Computed values

interstitial F in amorphous In-Ga-Zn-O with an In:Ga:Zn atomic ratio of 3:1:1, EF = E_CBM, μ = ½E(F2) by HSE06 (relaxed in HSE06) (remark: a learned potential made the glass; not checked against measurements) -> formation energy standard deviation among defect sites, charge -1 0.25 eV
one F atom replacing one O atom in amorphous In-Zn oxide (In:Zn atomic ratio 5:1), n-type limit (EF at the CBM), references ½F2 and ½O2 by HISS (remark: a learned potential made the glass; not checked against measurements; some sites trap no further electrons) -> formation energy standard deviation among defect sites, charge +1 0.27 eV
one hydrogen atom at an oxygen vacancy site in amorphous InGaZnO4 with a low density of 5.24 g/cm³, n-type limit (EF at the CBM), references ½O2 and ½H2 by r2SCAN (remark: a learned potential made the glass; not checked against measurements) -> formation energy standard deviation among defect sites, charge +1 0.33 eV
Cl_i in a-In-Ga-O (In:Ga = 1:5), EF = E_CBM, μ = ½E(Cl2) by HSE06 (remark: a learned potential made the glass; not checked against measurements) -> formation energy standard deviation among defect sites, charge -1 0.39 eV
Cl on O's site in amorphous In-Ga-Zn oxide (In:Ga:Zn = 5:1:6), Fermi level at the conduction band minimum, against ½Cl2 and ½O2 by HISS (remark: a learned potential made the glass; not checked against measurements; the sites that gave a value needn't be typical; some sites trap no further electrons; some of its traps are shallow in r2SCAN, and may ionise in a larger cell) -> formation energy standard deviation among defect sites, charge -1 0.63 eV
F on O's site in amorphous In-Ga-Zn oxide (In:Ga:Zn = 10:1:1), Fermi level at the conduction band minimum, against ½F2 and ½O2 by r2SCAN (remark: a learned potential made the glass; not checked against measurements; some sites trap no further electrons) -> formation energy standard deviation among defect sites, charge +1 0.25 eV
one F atom replacing one O atom in amorphous In-Zn oxide (In:Zn atomic ratio 1:2), n-type limit (EF at the CBM), references ½F2 and ½O2 by HSE06 (remark: a learned potential made the glass; not checked against measurements; the sites that gave a value needn't be typical; some sites trap no further electrons; some of its traps are shallow in r2SCAN, and may ionise in a larger cell) -> formation energy standard deviation among defect sites, charge -1 0.61 eV
one F atom replacing one O atom in amorphous In-Ga oxide (In:Ga atomic ratio 3:1), n-type limit (EF at the CBM), references ½F2 and ½O2 by HSE06 (relaxed in HSE06) (remark: a learned potential made the glass; not checked against measurements; some sites trap no further electrons) -> formation energy standard deviation among defect sites, charge +1 0.40 eV
F on O's site in amorphous In-Zn oxide (In:Zn = 1:5), Fermi level at the conduction band minimum, against ½F2 and ½O2 by HSE06 (relaxed in HSE06) (remark: a learned potential made the glass; not checked against measurements; some of its traps are shallow in r2SCAN, and may ionise in a larger cell) -> formation energy standard deviation among defect sites, charge -1 0.54 eV
interstitial H in amorphous In-Ga-Zn oxide (In:Ga:Zn = 3:1:2), Fermi level at the conduction band minimum, against ½H2 by HISS (remark: a learned potential made the glass; not checked against measurements; some of its traps are shallow in r2SCAN, and may ionise in a larger cell) -> formation energy standard deviation among defect sites, charge -1 0.44 eV
V_O defect in amorphous In-Ga oxide, In/Ga = 1/1, EF = E_CBM, μ = ½E(O2) by HSE06 (relaxed in HSE06) (remark: a learned potential made the glass; not checked against measurements; some of its traps are shallow in r2SCAN, and may ionise in a larger cell) -> formation energy standard deviation among defect sites, charge 0 0.47 eV
an O vacancy holding one H in amorphous In-Zn oxide (In:Zn = 2:1), Fermi level at the conduction band minimum, against ½O2 and ½H2 by DD-PBE0 (remark: a learned potential made the glass; not checked against measurements) -> formation energy standard deviation among defect sites, charge +1 0.26 eV
Cl on O's site in amorphous In-Ga-Zn oxide (In:Ga:Zn = 2:1:2), Fermi level at the conduction band minimum, against ½Cl2 and ½O2 by HSE06 (remark: a learned potential made the glass; not checked against measurements) -> formation energy standard deviation among defect sites, charge +1 0.41 eV
interstitial H in amorphous In-Ga-Zn-O with an In:Ga:Zn atomic ratio of 4:2:3, EF = E_CBM, μ = ½E(H2) by DD-PBE0 (remark: a learned potential made the glass; not checked against measurements; some of its traps are shallow in r2SCAN, and may ionise in a larger cell) -> formation energy standard deviation among defect sites, charge -1 0.44 eV
interstitial F in amorphous In-Ga-Zn-O with an In:Ga:Zn atomic ratio of 1:2:1, EF = E_CBM, μ = ½E(F2) by HISS (remark: a learned potential made the glass; not checked against measurements) -> formation energy standard deviation among defect sites, charge -1 0.19 eV
interstitial F in amorphous In-Ga-Zn-O with an In:Ga:Zn atomic ratio of 5:1:3, EF = E_CBM, μ = ½E(F2) by HSE06 (remark: a learned potential made the glass; not checked against measurements) -> formation energy standard deviation among defect sites, charge -1 0.29 eV